First-principles data

Formula, Space group, Theory, Total (electronic + ionic) dielectric constant
KCu2S2O10H2, No. 12, r²SCAN and HSE06, 6
2H-silver iron oxide, -, r²SCAN+U and HSE06, 14